DFT results

[HSE06 hybrid DFT] NaNbO2 (P6_3/mmc, No. 194): static dielectric constant = 10.5
[HSE06 hybrid DFT] TiPo2O6 (Aea2, No. 41): static dielectric constant = 57.2
[r2SCAN+U, with PBEsol+U's ε∞] FeTi6TaO16 (C2/m, No. 12): static dielectric constant = 159.4
[r2SCAN+U, with HSE06's ε∞] Na10Cu5Ti4SnO20 (C2/m, No. 12): static dielectric constant = 23.5
[HSE06 hybrid DFT] Ti3Po2O10 (P-1, No. 2): static dielectric constant = 141.8
[HSE06+D3] WS2 (tungsten(IV) sulfide) (P6_3/mmc, No. 194): static dielectric constant = 10.9
[r2SCAN+rVV10] Hg4MoO5 (P2/c, No. 13): static dielectric constant = 14.4
[r2SCAN, with HSE06's ε∞] pyrochlore gadolinium hafnate: static dielectric constant = 35.0
[r2SCAN+U, with HSE06's ε∞] FeNbO4 (ferric niobate) (C2/m, No. 12): static dielectric constant = 19.1
[r2SCANh] La2(N3)NF2 (C2/m, No. 12): static dielectric constant = 11.7
[r2SCAN meta-GGA] Sr4GeSiB4O14 (P1, No. 1): static dielectric constant = 8.2
[DFT (PBEsol)] Hf3TiO8 (P-43m): static dielectric constant = 31.2